BiSeBr (P6₃mc, #186) by rev-vdW-DF2 => lowest zone-center optical phonon frequency (negative if imaginary) 19.35 1/cm
InAl₃AsSb₃ (P3m1, #156) by r²SCAN => lowest zone-center optical phonon frequency (negative if imaginary) 34.51 1/cm